Al₂Ga₃Ag₃ (space group C2/m, No. 12) was studied in r2SCAN, where its colour CIELAB (L*) equals 87, its colour CIELAB (a*) equals 0.00, its colour CIELAB (b*) equals -2 and its colour CIELAB (C*) equals 2.

AlFrBr₄ (space group Pnma, No. 62) was studied in r2SCAN+rVV10, where its field gradient Vzz (Fr) equals -7.33 ×10²¹ V/m², its field gradient's asymmetry (Fr) equals 0.26, its field gradient Vzz (Al) equals -0.35 ×10²¹ V/m², its field gradient's asymmetry (Al) equals 0.59, its quadrupole coupling size (Al) equals 1.25 MHz and its highest NQR line (Al) equals 0.353 MHz.

Sc2PtAl3 (space group R-3m) was studied in r2SCAN, where its quadrupole coupling size (Al) equals 3.25 MHz and its highest NQR line (Al) equals 0.928 MHz.

Sn₂Cu₂Ca₃P₄ (space group P-3m1, No. 164) was studied in r2SCAN+rVV10, where its resistivity times mean free path along worst axis equals 753 ×10⁻¹⁶ Ω m².

Within r2SCAN, InRhSc (space group Pnma, No. 62) is found to have a resistivity times mean free path along worst axis of 41.6 ×10⁻¹⁶ Ω m².

NpPb₂KCl₈ (space group P2/m, No. 10) was studied in r2SCAN+rVV10 shifted to the HSE06 gap, where its refractive index at long wavelengths equals 1.84, its electronic permittivity equals 3.38, its refractive index at 589 nm equals 1.89, its birefringence at long wavelengths equals 0.069, its birefringence at 589 nm equals 0.082 and its Abbe number equals 22.

Within r2SCAN+rVV10, inverse perovskite InLa₃N is found to have an elastic constant (C11) of 139 GPa, an elastic constant (C12) of 37.9 GPa and an elastic constant (C44) of 44.3 GPa.

Ni₂Te₃ (space group R-3c, No. 167) was studied in r2SCAN, where its elastic constant (C11) equals 138 GPa, its elastic constant (C12) equals 55.0 GPa, its elastic constant (C13) equals 71.1 GPa, its elastic constant (C33) equals 90.1 GPa, its elastic constant (C44) equals 30.9 GPa and its elastic constant (C14) equals 0.5 GPa.